First-principles data

borophosphosilicate glass (BPSG) with 3 B and 2 P atoms per 14 Si atoms (Si28B6P4O75 cell), reaction Si-O + HBr → Si-Br + H-O of one molecule with one Si-O bond, one representative site, d(Si–O) = 1.62 Å, ∠Si–O–Si = 142°, attacked Si bound to 4 O, leaving O to 2 Si by r²SCAN+rVV10 (remark: not checked against measurements; the glass is a bond-switching model) → encounter complex energy relative to the infinitely separated molecule and glass -0.54 eV